First-principles data

At the CCSD(T)//ωB97X-D3(BJ) level, the gas-phase dissociative ionization e⁻ + TiClBr3 → TiClBr2⁺ + Br + 2 e⁻ (remark: not checked against measurements; some of this molecule's thresholds have a large triples correction) shows a reaction threshold energy from thermochemistry at 0 K of 11.94 eV.

At the PBE0-D3(BJ)//ωB97X-D3(BJ) level, the gas-phase DEA reaction MoFCl₄ + e⁻ → MoCl₄⁻ + F (remark: not checked against measurements) shows a reaction threshold energy from thermochemistry at 0 K of 0.54 eV.